Calculated properties

* W2MnB4 [Immm], (015)-oriented surface: DFT (r2SCAN) work function 4.86 eV